Compound & Symmetry & Theory & Remark & Calculated band gap [eV] \\
\hline
monoclinic Sr₂O₂F₂ & No. 12 & hybrid DFT (HSE06) & - & 5.2 \\
monoclinic NbPr₂LiO₆ & No. 14 & hybrid DFT (HSE06) & 4f levels left out & 5.0 \\
hollandite-type Ti₃AlKO₈ & No. 8 & DFT (r2SCAN) & - & 3.1 \\
ScSbS3 & P21/m & DD-RSH-CAM with spin-orbit coupling & - & 1.5 \\
hexagonal Al₂InN₃ & No. 186 & hybrid DFT (HSE06) & - & 2.5 \\
orthorhombic Hg₂MgS₃ & No. 44 & HSE06 with spin-orbit coupling & - & 1.5 \\
Y15Ag16SbSe32 & P1 & hybrid DFT (HSE06) & - & 2.1 \\
PdSnF6 & R-3 & hybrid DFT (HSE06) & - & 4.2 \\